## Ca1 F4 La2 S2 (I4/mmm, no. 139), p-type transport
HSE06 + spin-orbit coupling results
peak τ-scaled power factor σS²/τ at 300 K: 7.8 ×10¹⁰ W/(m K² s)

## 3R-YCuO2, p-type transport
HSE06 + spin-orbit coupling results
peak τ-scaled power factor σS²/τ at 900 K: 74 ×10¹⁰ W/(m K² s)

## Ge1 S4 Sc2 (Pnma, no. 62), p-type transport
r²SCAN + spin-orbit coupling results
peak τ-scaled power factor σS²/τ at 900 K: 17 ×10¹⁰ W/(m K² s)

## CsSb2S4 (P-1), holes
r²SCAN + spin-orbit coupling results
peak τ-scaled power factor σS²/τ at 900 K: 20 ×10¹⁰ W/(m K² s)

## Ba1 O13 Ti6 (P-1, no. 2), p-type transport
r²SCAN + spin-orbit coupling results
peak τ-scaled power factor σS²/τ at 900 K: 10 ×10¹⁰ W/(m K² s)

## Al4 Ga2 O9 (P-3c1, no. 165), p-type transport
HSE06 + spin-orbit coupling results
peak τ-scaled power factor σS²/τ at 900 K: 38 ×10¹⁰ W/(m K² s)

## hexagonal InGaO3 (P63/mmc), holes
r²SCAN + spin-orbit coupling results
peak τ-scaled power factor σS²/τ at 300 K: 31 ×10¹⁰ W/(m K² s)
peak τ-scaled power factor σS²/τ at 600 K: 58 ×10¹⁰ W/(m K² s)
peak τ-scaled power factor σS²/τ at 900 K: 67 ×10¹⁰ W/(m K² s)

## Br3 Ca1 Rb1 (Pnma, no. 62), p-type transport
r²SCAN + spin-orbit coupling results
peak τ-scaled power factor σS²/τ at 300 K: 6.5 ×10¹⁰ W/(m K² s)
peak τ-scaled power factor σS²/τ at 600 K: 9.6 ×10¹⁰ W/(m K² s)
peak τ-scaled power factor σS²/τ at 900 K: 11 ×10¹⁰ W/(m K² s)

## Ca2 Cu1 Mg2 P3 (P63/mmc, no. 194), p-type transport
r²SCAN + spin-orbit coupling results
remark: The undoped crystal's own electrons and holes change the coefficient by 10 μV/K or more up to 10¹⁹ per cm³ at 900 K, and the second set's often at heavier doping and lower temperature too. Those values hang on the gap, and on giving electrons and holes the same relaxation time. r2SCAN usually makes a gap too narrow. HSE06 gives these bands a gap of 1.15 eV
peak τ-scaled power factor σS²/τ at 300 K: 9.2 ×10¹⁰ W/(m K² s)
peak τ-scaled power factor σS²/τ at 600 K: 20 ×10¹⁰ W/(m K² s)
peak τ-scaled power factor σS²/τ at 900 K: 29 ×10¹⁰ W/(m K² s)

## Ni1 Pd3 S4 (P42/m, no. 84), p-type transport
HSE06 + spin-orbit coupling results
maximum power factor divided by relaxation time at 300 K with a Seebeck coefficient magnitude of at least 100 μV/K: 6.8 ×10¹⁰ W/(m K² s)

## Se1 Te1 (P1, no. 1), p-type transport
HSE06 + spin-orbit coupling results
maximum power factor divided by relaxation time at 300 K with a Seebeck coefficient magnitude of at least 100 μV/K: 24 ×10¹⁰ W/(m K² s)

## CdO (P3m1), holes
HSE06 + spin-orbit coupling results
maximum power factor divided by relaxation time at 300 K with a Seebeck coefficient magnitude of at least 100 μV/K: 9.0 ×10¹⁰ W/(m K² s)